## TiSiO4 in I-4m2, +1.2% uniaxial strain along [110]
rigid-ion Morse (force field) results
volume: 10.2 Å³ per atom

## antiperovskite Ni3CdN, under biaxial strain of +3% in the (001) plane, other dimensions fixed
PBEsol results
mean distance to the nearest neighbour: 2.087 Å
shortest distance from N to its first shell of neighbours: 1.899 Å
longest distance from N to its first shell of neighbours: 1.955 Å